orthorhombic CoAl<sub>5</sub>Te<sub>3</sub>O<sub>18</sub> [Cmm2] (temperature: 300) was studied in HSE06, where its c-axis κ<sub>l</sub> at T = 300 K obtained by solving the BTE at the HSE06 level equals 29.87 W/(m·K).
Within r²SCAN, trigonal ScTi<sub>2</sub>Ru<sub>3</sub> [P-3m1] is found to have a net magnetic moment μ of 0.00 Bohr magnetons per atom.